Simulation summary

1. isolated neutral K–Sn atom pair, lowest-energy state found, separate α and β spatial orbitals: scalar-relativistic LDA (remark: unlike r2SCAN's) N_α − N_β at R = 0.5 Å 1, N_α − N_β at R = 0.9 Å 1
2. isolated neutral O–Mg atom pair, lowest-energy state found, separate α and β spatial orbitals: scalar-relativistic Hartree-Fock (remark: unlike r2SCAN's) N_α − N_β at R = 0.125 Å 2
3. isolated neutral Sc–I atom pair, lowest-energy state found, separate α and β spatial orbitals: scalar-relativistic ωB97M-V (remark: unlike r2SCAN's) N_α − N_β at R = 1.5 Å 0.00, N_α − N_β at R = 1.6 Å 0.00, N_α − N_β at R = 2.2 Å 0.00, N_α − N_β at R = 2.4 Å 0.00
4. isolated neutral Br–Nb atom pair, lowest-energy state found, separate α and β spatial orbitals: scalar-relativistic LDA (remark: unlike r2SCAN's) N_α − N_β at R = 0.3 Å 2, N_α − N_β at R = 1.3 Å 2, N_α − N_β at R = 1.4 Å 2, N_α − N_β at R = 1.5 Å 2, N_α − N_β at R = 1.6 Å 2, N_α − N_β at R = 1.8 Å 2
5. isolated neutral He–Zn atom pair, lowest-energy state found, separate α and β spatial orbitals: scalar-relativistic ωB97M-V (remark: unlike r2SCAN's) N_α − N_β at R = 0.4 Å 0.00, N_α − N_β at R = 0.45 Å 0.00, N_α − N_β at R = 0.5 Å 0.00
6. an isolated pair of neutral Sc and Mo atoms, lowest electronic state found, spin-unrestricted: scalar-relativistic r2SCAN N_α − N_β at R = 0.25 Å 3, N_α − N_β at R = 0.3 Å 3, N_α − N_β at R = 0.35 Å 5, N_α − N_β at R = 0.4 Å 5, N_α − N_β at R = 0.45 Å 1, N_α − N_β at R = 0.5 Å 1
7. an isolated pair of neutral Mn and La atoms, lowest electronic state found, spin-unrestricted: scalar-relativistic CCSD(T) (remark: unlike r2SCAN's) N_α − N_β at R = 0.4 Å 2, N_α − N_β at R = 0.45 Å 2, N_α − N_β at R = 1.6 Å 0.00
8. isolated neutral Ba–Hf atom pair, lowest-energy state found, separate α and β spatial orbitals: scalar-relativistic LDA (remark: unlike r2SCAN's) N_α − N_β at R = 0.6 Å 2, N_α − N_β at R = 0.7 Å 2, N_α − N_β at R = 1.3 Å 0.00, N_α − N_β at R = 2 Å 0.00, N_α − N_β at R = 2.2 Å 0.00, N_α − N_β at R = 2.4 Å 0.00
9. an isolated pair of neutral Na and Bi atoms, lowest electronic state found, spin-unrestricted: scalar-relativistic r2SCAN N_α − N_β at R = 0.3 Å 0.00, N_α − N_β at R = 0.35 Å 0.00, N_α − N_β at R = 0.4 Å 0.00, N_α − N_β at R = 0.45 Å 0.00, N_α − N_β at R = 0.5 Å 0.00, N_α − N_β at R = 0.6 Å 0.00
10. isolated neutral Li–Te atom pair, lowest-energy state found, separate α and β spatial orbitals: scalar-relativistic r2SCAN N_α − N_β at R = 0.35 Å 1, N_α − N_β at R = 0.4 Å 1, N_α − N_β at R = 0.45 Å 1, N_α − N_β at R = 0.5 Å 1, N_α − N_β at R = 0.6 Å 1, N_α − N_β at R = 0.7 Å 1
11. an isolated pair of neutral Ti and Cd atoms, lowest electronic state found, spin-unrestricted: scalar-relativistic r2SCAN (remark: the basis may hold a barely bound electron too tightly) N_α − N_β at R = 0.25 Å 2
12. isolated neutral Sr–I atom pair, lowest-energy state found, separate α and β spatial orbitals: scalar-relativistic ωB97M-V (remark: unlike r2SCAN's) N_α − N_β at R = 1.1 Å 1, N_α − N_β at R = 1.4 Å 1